First-principles data

We ran DD-RSH-CAM on a Fe atom occupying a Hf lattice site (FeHf) in ordered Hf<sub>0.5</sub>Zr<sub>0.5</sub>O<sub>2</sub> (space group Cmmm, orthorhombic) and found that its distance from the Fe atom to its nearest neighbour, O (charge +2) is 1.93 Å, its displacement of the Fe atom from the lattice site (charge +2) is 0.15 Å, its distance from the Fe atom to its nearest neighbour, O (charge -1) is 2.07 Å, its displacement of the Fe atom from the lattice site (charge -1) is 0.00 Å, its distance from the Fe atom to its nearest neighbour, O (charge -2) is 2.13 Å and its displacement of the Fe atom from the lattice site (charge -2) is 0.00 Å.